DFT results

According to r²SCAN, TlGdTe2 in R-3m, rhombohedral has a modulus of elasticity in shear of 19.8 GPa and an elastic modulus of 49 GPa.